Computed values

When a (110)-oriented surface of KLiZnP2O7 (Pmc2_1) (outermost layer half a plane of K, subsurface 2 O, from the bulk band edges) is calculated with HSE06 hybrid DFT, the electron affinity is 1.24 eV.
We ran r2SCAN meta-GGA on the (11-20) surface of CaAl2O4 (P63) (ending in O over 2 Al, from the bulk band edges) and found that its ionization energy is 7.68 eV.
We ran r2SCAN meta-GGA on a dilute As solute in NiPdGe (P4/nmm) (remark: it replaces Ge; with a chemical potential of -1.06 eV for the replaced atom) and found that its heat of solution from its element is -0.65 eV.
When Ni2FeO4 (Fd-3m) is calculated with r2SCAN+U, the net magnetic moment is 0.29 μB/atom.
We ran HSE06 hybrid DFT on the H interstitial next to N at the Te position in ZnTe (remark: shallow levels aren't counted) and found that its highest stable charge is 0 e.
When Li at the Mg position in MgBe2Te3 (Cc) is calculated with HSE06 hybrid DFT, the transition level above valence band (0/-1) is 0.09 eV and the transition level below conduction band (0/-1) is 2.67 eV.
We ran r2SCAN+rVV10 with HSE06 band edges on Bi on In's site in Ba2BiInSe5 (Cmc21) (in the growth that favours it most) (remark: further charges may be stable) and found that its formation energy with Fermi level at valence band top (charge +2) is 0.24 eV and its formation energy with Fermi level at valence band top (charge 0) is 0.17 eV.
We ran r2SCAN+U on a (100)-oriented surface of Ni2Te3O8 (C2/c) (outermost layer half a plane of O, subsurface half a plane of Te, half a plane of O and O) and found that its filled surface states above valence top is 0.18 eV, its empty surface states below conduction bottom is 0.73 eV and its tensile surface stress averaged over directions is 0.3 N/m.
We ran r2SCAN meta-GGA on N on O's site next to interstitial Li in alpha-quartz SiO2 (P3221) (remark: the host may rearrange around N_O–Li_i(-2); some electrons of N_O–Li_i(-2) may be the host's own; the host may rearrange around Li_i(-1)) and found that its binding energy (positive if they attract) (N_O(-1) + Li_i(-1) → N_O–Li_i(-2)) is -0.13 eV.
When a (001)-oriented surface of CaPtP (Pmc2_1) (outermost layer half a plane of Ca, subsurface Ca and P) is calculated with r2SCAN meta-GGA, the work function is 2.41 eV.
We ran r2SCAN with HSE06 band edges on Ni at the Cu position in CuAu-ordered CuAlS2 and found that its unpaired electrons (charge +1) is 2, its unpaired electrons (charge 0) is 1 and its unpaired electrons (charge -1) is 0.00.
When Mo at the vanadium position in NaVO2F2 (P2_1) is calculated with r2SCAN with HSE06 band edges (remark: further charges may be stable; Its formation energy is below zero at every Fermi level, so either the crystal takes up this defect in bulk, or a competing phase that would limit it isn't listed), the unpaired electrons (charge +1) is 0.00 and the unpaired electrons (charge 0) is 1.
We ran r2SCAN with HSE06 band edges on Mg at the In position in AgZn3InS5 (P1) (site 1a at 0.5 0.74 0.2, in the growth that favours it most) (remark: further charges may be stable) and found that its formation energy with Fermi level at valence band top (charge +1) is 1.07 eV, its formation energy with Fermi level at valence band top (charge 0) is 0.98 eV and its formation energy with Fermi level at valence band top (charge -1) is 1.32 eV.
When Sb at the Ge position in Mg2GeSe4 (Pnma) is calculated with r2SCAN with HSE06 band edges, the transition level above valence band (+1/0) is 1.46 eV, the transition level below conduction band (+1/0) is 0.97 eV, the transition level above valence band (0/-1) is 1.78 eV and the transition level below conduction band (0/-1) is 0.64 eV.
We ran r2SCAN meta-GGA on a (010)-oriented surface of ZnCrN2 (Pna2_1) (outermost layer ZnCrN2, subsurface ZnCrN2 and N) and found that its tensile surface stress averaged over directions is -0.1 N/m.
When the (001) surface of orthorhombic-I ZrO2 (Pbca) (ending in O over Zr, from the bulk band edges) is calculated with HSE06 hybrid DFT, the electron affinity is 3.25 eV. Measurements on ZrO2 (phase not stated) find an electron affinity of 2.5 eV.